crystal	space group	system	method	remark	result
hcp Mg	P63/mmc	at 4 GPa	SCAN	-	density of states within about 0.2 eV of the Fermi energy 0.364 states/eV per atom
VSe2	P-3m1	-	LDA	-	density of states within about 0.2 eV of the Fermi energy 0.752 states/eV per atom; Fermi velocity averaged over the Fermi surface 3.257 10⁵ m/s; largest local spin magnetic moment μ_spin 0.001 Bohr magnetons
TiMoC	P3m1	-	WC	-	density of states within about 0.2 eV of the Fermi energy 0.623 states/eV per atom; Fermi velocity averaged over the Fermi surface 2.016 10⁵ m/s
B3SbP4	P-4m2	-	GFN1-xTB (tight binding)	-	density of states within about 0.2 eV of the Fermi energy 0.212 states/eV per atom
theta-tantalum mononitride	-	-1.5% biaxial strain parallel to (0001)	r2SCAN	-	density of states within about 0.2 eV of the Fermi energy 0.027 states/eV per atom; energy relative to the unstrained structure 13.34 meV per atom; mean biaxial stress (tension positive) -13.35 GPa
CoAl3	Pm-3m	+1.2% uniaxial strain parallel to [111]	WC	-	density of states within about 0.2 eV of the Fermi energy 0.375 states/eV per atom; Fermi velocity averaged over the Fermi surface 5.509 10⁵ m/s
La3Mn3Al2C2	P-4m2	at 4 GPa	PBEsol	-	density of states within about 0.2 eV of the Fermi energy 0.774 states/eV per atom; electron spin polarization in an energy window around EF 19.75 %; largest local spin magnetic moment μ_spin 2.608 Bohr magnetons
SrPd2AsP	I4mm	-	LDA	-	density of states within about 0.2 eV of the Fermi energy 0.395 states/eV per atom
ScBiFe2O6	P4/mmm	-	PBE	-	density of states within about 0.2 eV of the Fermi energy 0.576 states/eV per atom; electron spin polarization in an energy window around EF -72.91 %; largest local spin magnetic moment μ_spin 2.284 Bohr magnetons
RuIr	Pm-3m	-	r²SCAN+rVV10	-	density of states within about 0.2 eV of the Fermi energy 1.136 states/eV per atom; Fermi velocity averaged over the Fermi surface 5.867 10⁵ m/s; electron spin polarization in an energy window around EF -26.31 %; largest local spin magnetic moment μ_spin 1.367 Bohr magnetons
HfWN	Cm	-	PBE	-	density of states within about 0.2 eV of the Fermi energy 0.326 states/eV per atom
TaVCN	P3m1	-	PBEsol	-	density of states within about 0.2 eV of the Fermi energy 0.657 states/eV per atom; Fermi velocity averaged over the Fermi surface 2.898 10⁵ m/s
Au2InSn	P4/mmm	-	PBE	doubtful	density of states within about 0.2 eV of the Fermi energy 0.352 states/eV per atom
SiC	Pmma	-	BLYP	-	density of states within about 0.2 eV of the Fermi energy 0.253 states/eV per atom; Fermi velocity averaged over the Fermi surface 7.355 10⁵ m/s
HfVSe4	Cmmm	-	r2SCAN	-	density of states within about 0.2 eV of the Fermi energy 0.428 states/eV per atom; electron spin polarization in an energy window around EF 73.72 %; largest local spin magnetic moment μ_spin 1.643 Bohr magnetons
AuAgGa2	Fm-3m	-	revPBE	-	density of states within about 0.2 eV of the Fermi energy 0.358 states/eV per atom; Fermi velocity averaged over the Fermi surface 11.63 10⁵ m/s
YRe2SiC	Cmcm	+1.5% strain along [001], no Poisson relaxation	r2SCAN	-	density of states within about 0.2 eV of the Fermi energy 0.449 states/eV per atom; energy relative to the unstrained structure 3.640 meV per atom; uniaxial stress σ (positive in tension) 4.929 GPa
SbPbS2	P63/mmc	-	r²SCAN+rVV10	-	density of states within about 0.2 eV of the Fermi energy 0.301 states/eV per atom
PtZnGa2	P-3m1	-	optB88-vdW	-	density of states within about 0.2 eV of the Fermi energy 0.456 states/eV per atom; Fermi velocity averaged over the Fermi surface 8.264 10⁵ m/s
TiTaRu2	P4/mmm	at 2 GPa	r2SCAN	-	density of states within about 0.2 eV of the Fermi energy 0.710 states/eV per atom; Fermi velocity averaged over the Fermi surface 3.162 10⁵ m/s
Ru3Pt	Imm2	-	revTPSS	-	density of states within about 0.2 eV of the Fermi energy 1.058 states/eV per atom; Fermi velocity averaged over the Fermi surface 3.956 10⁵ m/s
Ni2CN	P4/mmm	same cell size and shape as V2CN	r2SCAN	-	density of states within about 0.2 eV of the Fermi energy 0.495 states/eV per atom; Fermi velocity averaged over the Fermi surface 4.943 10⁵ m/s; electron spin polarization in an energy window around EF 7.36 %; largest local spin magnetic moment μ_spin 0.667 Bohr magnetons
HfTi2Nb2N5	R3m	-	PBEsol	-	density of states within about 0.2 eV of the Fermi energy 0.370 states/eV per atom
Li2NiIn	F-43m	+2.4% biaxial strain in the (111) plane, other dimensions held	r2SCAN	-	density of states within about 0.2 eV of the Fermi energy 0.457 states/eV per atom; Fermi velocity averaged over the Fermi surface 6.940 10⁵ m/s